Formula  Space group  Case  Method  Remark  Result
interstitial-type H defect near the boundary of non-crystalline SiO2 on non-crystalline InGaZnO4  -  distance to interface 2 = 4.0 Å, in a-InGaZnO4, CN(O) = 1 at q = +1, CN(Ga) = 1 at q = -1, EF - E_VBM(a-InGaZnO4) = 0, μ referenced to H2 molecules  r²SCAN  one site in one model; not checked against measurements  formation energy (charge -1) 3.20 eV
TiSi2  Fddd  C bound to the Si vacancy, C coordinated by 3 Si and 1 Ti  r²SCAN+rVV10 on rescaled r²SCAN geometries  not checked against measurements  binding energy of interstitial C to the vacancy (positive if they attract, without zero-point energy) 1.52 eV; binding energy of interstitial C to the vacancy (positive if they attract, with zero-point energy from r2SCAN) 1.52 eV
Σ9 (221)[1-10] symmetric tilt grain boundary in diamond-cubic Ge  -  -  GGA-PBEsol  not checked against measurements  grain boundary energy 0.158 J/m²
third intermediate in the aqueous cleavage of the Si-O bond of Si(OH)2F-OSiH3 (a cluster model of SiO2) by water (helped by H3PO4)  -  3 further explicit waters, etchant at 1 mol/L, associative path; at this point: adduct  ωB97M-V/SMD//B3LYP-D4  a structure keeps a stray imaginary mode  Si-O Wiberg bond order (bond to the leaving group) 0.36; intrinsic atomic orbital charge on the central Si 1.93 e; intrinsic atomic orbital charge on the leaving O -0.84 e
polar orthorhombic (Pca21) Hf0.5Zr0.5O2 with Y on 6.25% of the cation sites and compensating vacancies on 1.56% of the O sites  -  (111) film at -1% biaxial strain, one quasi-random Hf15Zr15Y2O63 cell, single domain, axis 1 the long one and 3 along the polarization as counted from fluorite  r²SCAN  not checked against measurements  elastic constant C11 380 GPa; elastic constant C22 394 GPa; elastic constant C33 392 GPa; elastic constant C23 134 GPa; elastic constant C13 122 GPa; elastic constant C12 155 GPa
β-RuP4  P-1  -  r²SCAN+rVV10//rev-vdW-DF2  not checked against measurements  harmonic free energy of formation at 200 °C (from solid Ru and black phosphorus) -0.509 eV/atom; harmonic free energy of formation at 300 °C (from solid Ru and black phosphorus) -0.503 eV/atom; harmonic free energy of formation at 400 °C (from solid Ru and black phosphorus) -0.497 eV/atom
hydrolytic cleavage of the silicon–oxygen bond of the SiO2 model compound Si(OH)F2-OSi(OH)3 by H3O⁺ in aqueous acid  -  associative attack at 1 molar etchant, with 3 more water molecules included explicitly  B3LYP-D4/C-PCM  this method missed its lab check; probably too high, as the hydronium must stay beside the bond  Gibbs energy rise at 25 °C (between the two points that set ωB97M-V's barrier) 74.2 kJ/mol
bis(N,N'-diisopropylacetamidinato)cobalt adsorbed on bare Cu(111)  -  adsorbed without dissociation, 0.67/nm²  rev-vdW-DF2  partly dissociated, with a bond stretched by over 18%  shortest bond from adsorbate Co to surface Cu 2.47 Å
gaseous BH(OH)2  -  name: dihydroxyborane  CCSD(T)//ωB97X-D3(BJ)  not checked against measurements  vertical ionization energy 12.46 eV; adiabatic ionization energy 11.34 eV
gas-phase ion-pair formation e⁻ + GeMe2F → GeMeF⁺ + CH3⁻ + e⁻  -  -  ωB97M-V//ωB97X-D3(BJ)  not checked against measurements  thermochemical threshold energy at 0 K 10.55 eV
a-In-Ga-O (cation ratio In:Ga = 1:1)  -  O atom (bonded to 3 In and 1 Ga; 3.01 Å from the defect) at an O vacancy holding two H (charge 0; as two H on metals; the missing O was bonded to 1 In and 2 Ga; nearest metals Ga at 1.9 Å, Ga at 2.0 Å, In at 2.2 Å, In at 3.5 Å and Ga at 3.7 Å)  r²SCAN  not checked against measurements; a learned potential made the glass; with the core hole its sign may differ  initial-state O 1s binding-energy shift (relative to its element's mean in the defect-free film) 0.20 eV; initial-state O 1s binding-energy shift (relative to the same atom without the defect) 0.01 eV
Si(CH3)2(OH) adsorbed on the Mo (110) facet  -  -  rev-vdW-DF2  this method missed its lab check  formation energy (against CH4(g), SiH4(g), H2O(g) and H2(g)) -1.91 eV
WC  P-6m2  vacancy-mediated Ru diffusion, C-site substitutional–vacancy pair, vacancy also on the C site  PBEsol on r²SCAN geometries  not checked against measurements; the host rearranges differently round the pair and the lone vacancy  solute-vacancy binding energy (positive if they attract) 1.30 eV
ZnInGaO4  R3m  Ti incorporated on the In sublattice (TiIn), modeled as ordered, q = +1 defects at 1E20/cm³, 300 K, single-mode relaxation-time approximation, no phonon scattering by electrons or holes  r²SCAN + T-matrix and Boltzmann transport  this method missed its lab check on dopants that give free carriers; the defect's scattering is probably a little low; the change in the bonds probably reaches beyond the atoms calculated; the real, disordered material conducts heat much less well  phonon frequency (below which 50% of the heat is carried) 1.6 THz; phonon mean free path (below which 50% of the heat is carried) 230 nm
gas-phase dissociative electron attachment e⁻ + Ge(vinyl)2 → Ge(vinyl)⁻ + C2H3  -  -  B2GP-PLYP-D3(BJ)//ωB97X-D3(BJ)  not checked against measurements  thermochemical threshold energy at 0 K 2.28 eV
interstitial O near the interface of amorphous HfO2 on amorphous InGaZn4O7  -  1.2 Å into the amorphous HfO2 from interface 1, bonded to 2 O at charge +2, bonded to 2 Hf + 1 Zn at charge -2  TASK  one site in one model; the glass itself may hold the carrier; includes a wider rearrangement of the stack; the defect moves or rebonds away from this site; the same calculation in HSE06 missed its lab check  transition level above valence band of amorphous InGaZn4O7 (0/-2) 0.90 eV
near-interface V_O, a-Al2O3 on bixbyite In2O3(001)  -  1.1 Å into the amorphous Al2O3 from interface 2, total charge +1, reaction: H in the O vacancy → the vacancy + H on a nearby anion  HSE06 + transition-state theory with a kT/h prefactor  one path at one site in one model; an end point may not be fully relaxed; more than one step, with one saddle converged; the products have a lower arrangement; not checked against measurements  log10 of the zero-point-corrected reverse rate per second (at 125 °C) 1.7; log10 of the zero-point-corrected reverse rate per second (at 400 °C) 6.5
amorphous In-Ga-Zn oxide (In:Ga:Zn = 1:2:1)  -  Ga atom (bonded to 4 O; 4.00 Å from the defect) at an O vacancy (charge 0; the missing O was bonded to 3 Ga; nearest metals Ga at 1.5 Å, Ga at 1.7 Å, Ga at 2.6 Å, Ga at 3.4 Å and Zn at 3.4 Å)  LAK on r²SCAN geometries  such values missed their lab check; a learned potential made the glass  quadrupole coupling C_Q of ⁷¹Ga -18.2 MHz
AlN (wurtzite), Sr content 12.5% and Ge content 12.5% of cation sites  -  zero external stress, random alloy modelled by one Al36Sr6Ge6N48 SQS, no domain walls  r²SCAN  not checked against measurements  piezoelectric constant e33 1.10 C/m²; piezoelectric constant e31 -0.41 C/m²; piezoelectric constant e15 -0.35 C/m²; piezoelectric constant e31,f of a clamped film -0.76 C/m²
amorphous Si3N4 with 4.3 NH2 and 4.3 NH per 100 Å² of surface  -  reaction Mo(CO)6 → MoC6O6(NH2)* (in which the surface's Si-N bond parts, with what it took from the surface in brackets) at a full inhibitor layer of acetylacetone (enol) (bound by Hacac + NH2* → C5H7O2* + NH3; 3.4 per nm²), less one molecule per cell,, surface cell area 1.16 nm²  ωB97M-V//r²SCAN+rVV10  not checked against measurements; an unconfirmed saddle; its edge-sharing tetrahedra may be unusually reactive; one patch of a glass that a learned potential made; the slab has a lower form  transition-state energy (relative to the separated reactants) 1.17 eV; activation barrier (from the adsorbed state) 1.89 eV; shift of the transition-state energy by the inhibitor (inhibited less uninhibited surface, each at its best site) 0.00 eV
4H-SiC  -  Sn_i migration, path: the lowest for long-range travel within one plane, charge 0  r²SCAN  depends on the cell's size; a rival form or path lies close; it may have changed its form; not checked against measurements  migration barrier at +2% biaxial strain in the (001) plane 2.953 eV
a 5-layer stack of WS2 in AbA BcB AbA BaB AbA stacking  -  sites lettered from the bottom, anions in capitals  DFT-LDA  not checked against measurements  spacing between the facing atomic planes of layers 1 and 2 (from the bottom) 2.936 Å; spacing between the facing atomic planes of layers 2 and 3 (from the bottom) 2.941 Å; spacing between the facing atomic planes of layers 3 and 4 (from the bottom) 2.953 Å; spacing between the facing atomic planes of layers 4 and 5 (from the bottom) 2.949 Å
the reaction Al(CH3CH(CH2)CH3)3F* + TiF3* → Al(CH3CH(CH2)CH3)2F* + Ti(CH3CH(CH2)CH3)F3* on Al-terminated Al3Ti(110)  -  -  rev-vdW-DF2  this method puts whole depositions too far uphill  reaction energy (each species adsorbed separately) -0.78 eV
bixbyite In2O3  Ia-3  Co on In's site, charge +1, spin 1/2, on the In site with 6 O at a mean 2.18 Å, about S6 symmetry, nucleus: In with 6 O at 2.12 to 2.27 Å, 3.3 Å from the atom with the most spin, mean of 6 alike  HSE  the isotropic part lacks core polarization  principal ¹¹⁵In hyperfine value (smallest in size) 24.8 MHz; principal ¹¹⁵In hyperfine value (middle in size) 25.2 MHz; principal ¹¹⁵In hyperfine value (largest in size) 29.5 MHz
oxygen-doped wurtzite GaN (6.25% of the anion sites) with 2.08% compensating cation vacancies  -  Ga47N45O3 supercell, cell relaxed to zero stress, no domain walls  r²SCAN+rVV10  not checked against measurements  piezoelectric constant e33 0.77 C/m²; piezoelectric constant e31 -0.47 C/m²; piezoelectric constant e15 -0.33 C/m²; piezoelectric constant e31,f of a clamped film -0.66 C/m²
α-cristobalite SiO2(101) with 4.9 NH2 per nm²  -  reaction N-H* + SiMe3(NMe2) → N-SiMe3* + HNMe2 (first ligand exchange), 1.63 nm² cell  r²SCAN+rVV10  the surface is metastable, as it has a lower form  zero-point correction to the activation barrier (from the adsorbed state) -0.05 eV; zero-point correction to the transition-state energy (relative to the separated reactants) -0.04 eV; zero-point correction to the adsorption energy before reaction 0.01 eV; zero-point correction to the reaction energy (from the separated reactants to the separated products) 0.05 eV
non-crystalline Al2O3 with 7.2 surface OH groups per square nanometer  -  reaction GeH4 → GeH3* + H*, surface cell area 1.11 nm²  ωB97M-V//r²SCAN+rVV10  r2SCAN+rVV10 missed its lab check on barriers; one patch of a glass that a learned potential made; the slab has a lower form  transition-state energy (relative to the separated reactants) 1.06 eV
gas-phase dissociative electron attachment e⁻ + SiH2(OMe)2 → SiH(OMe)2 + H⁻  -  -  CCSD(T)//ωB97X-D3(BJ)  not checked against measurements  thermochemical threshold energy at 0 K 3.34 eV
silicon (amorphous, hydrogenated, 10 at.% H, cell formula H12Si108)  -  one HF molecule  r²SCAN on r²SCAN+rVV10 geometries  not checked against measurements; a learned potential made the glass; for the intact gas, which may also react with the glass; in some cells a lower path may be missing, or another electronic state may be lower, or one of the path's saddles is unconfirmed, so the barrier may be too low  barrier to permeation (highest point of the easiest path through the glass, relative to the free gas, median over 5 cells) 2.49 eV; barrier to diffusion (highest point of the easiest path through the glass, relative to the lowest site, median over 5 cells) 2.71 eV
Ga2O3 (amorphous)  -  O atom (bonded to 3 Ga at 1.87 to 1.93 Å) (the higher in coupling of 2 such), pristine structure from quench run 4  r²SCAN with semicore states  such values missed their lab check; a learned potential made the glass  quadrupole coupling C_Q of ¹⁷O 4.68 MHz
Ta-terminated rock-salt TaN(111) / bcc W(110) junction  -  stack order bottom → top, 5:6 coincidence-lattice match, strained by at most 1%, twist angle 19° between consecutive crystals' close-packed rows  LAK + Landauer transport  the same calculation in r2SCAN missed its lab check on sharp joins of pure metals; an idealized interface  specific resistance 2.00 fΩ m²; mean electron reflection probability (incident from the lower TaN) 80.1 %; mean electron reflection probability (incident from the upper W) 53.5 %; Landauer conductance per area 0.3331 ×10¹⁵ S/m²
the aqueous reaction B(NH2)2(NHB(OH)2) + H3PO4 → B(NH2)3 + P(O)(OH)2(OB(OH)2)  -  undissociated molecules at 1 mol/L in pure water, no explicit solvent  DLPNO-CCSD(T)/CBS//B3LYP-D4 plus ωB97M-V/SMD solvation  checked against only a few measurements  Gibbs energy of reaction at 25 °C -17.4 kJ/mol